InMnF3 (C2/m), (100) surface, 10.8 Å film | HISS (remark: not the ground state) | largest on-site spin moment: 4.413 Bohr magnetons
Nb2W2CN3 (P3m1) | r²SCAN | electronic density of states near the Fermi level (within about 0.4 eV): 0.258 states/eV per atom
Sr5CaZn6 (C2/m, monoclinic), lanthanum replacing strontium (LaSr) (site 3 of 3), 1 of 15 replaced | r²SCAN+SOC (remark: doubtful: it includes the strain energy of another functional's geometry) | substitutional energy: -0.5 eV
(110)-oriented Ti2MoCu surface (Fm-3m, cubic), 6.5-Å-thick slab | r²SCAN | average nearest-neighbor distance: 2.603 Å | separation of the film's two opposite outermost atomic planes: 4.292 Å | shortest interatomic contact: 2.593 Å
MgZn3In4As4Se4 (R3m, rhombohedral) | PBEsol | average volume per atom: 26 Å³/atom
Ag2SiTe3 (Cmc2_1, orthorhombic) | r²SCAN+D3(BJ)+SOC (remark: doubtful) | hole effective mass (harmonic mean over directions): 0.178 mₑ
fluorite-type cobalt disilicide (Fm-3m, cubic) | SCAN+rVV10 | electronic density of states near the Fermi level (within about 0.4 eV): 0.351 states/eV per atom
CdZnIn4O8 (C2/m), neutral In vacancy (6-fold site), 28-atom cell | PBEsol | calculated widest DOS gap near the Fermi level EF: 0.286 eV | calculated gap between the highest occupied and lowest unoccupied levels: 0.000 eV
B5N2P2As (I-4m2, tetragonal) | GFN1-xTB (tight binding) | elastic stiffness coefficient c13: 124.1 GPa | elastic stiffness coefficient c33: 395.8 GPa | elastic stiffness coefficient c44: 183.0 GPa | Poisson's ratio from the Hill-averaged bulk and shear moduli: 0.192 | HV (empirical estimate): 24.67 GPa
magnesium silicide (Pnma, orthorhombic), calcium replacing magnesium (CaMg) (13-fold site), 1 of 32 replaced | PBEsol | substitutional energy: -1.0 eV
Ba4GaGe7 (P-6m2, hexagonal) | r²SCAN | mass density: 5.560 g/cm^3 | average nearest-neighbor distance: 2.873 Å
ordered Mg0.5Hg0.5S (Pmc2_1, orthorhombic) | PBEsol (remark: doubtful) | ε(0): 11
CaMgPt2Al, (100) surface slab, ~10 Å thick, outermost Al replaced by In | HSE06 | workfunction: 3.8 eV
(10-10)-oriented ScNiSn surface (P-62m, hexagonal), 12.3-Å-thick slab | HSE06 | workfunction: 3.7 eV
silver aluminum sulfide (P3m1, trigonal), bismuth replacing sulfur (BiS) (4-fold site), 5.56% Bi substitution | PBEsol (remark: doubtful: the moment doesn't fit the electron count, so bands are partly filled on this k-mesh) | total spin magnetic moment of the cell: 0.704 Bohr magnetons | largest on-site spin moment: 0.131 Bohr magnetons
TiVMo2O10 (P4, tetragonal), tantalum replacing molybdenum (Ta_Mo), 1 of 4 replaced | HSE06 | calculated widest DOS gap near the Fermi level EF: 1.522 eV | calculated gap between the highest occupied and lowest unoccupied levels: 0.000 eV | total spin magnetic moment of the cell: 1 Bohr magnetons | largest on-site spin moment: 0.527 Bohr magnetons